PBEsol on r²SCAN geometries gives the model's only Mo atom bonded to six Mo and two O in the electrode in a stack of Mo(110)/a-SiO$_{2}$/Mo(110) stack with 1.8 extra O atoms per nm² (remark: atoms' shifts narrowly missed their lab check; one small model of the interface; the stack has a lower, rebuilt form) a frozen-orbital (initial-state) Mo 3d binding-energy shift w.r.t. the average in the interior of the electrode of 0.30 eV.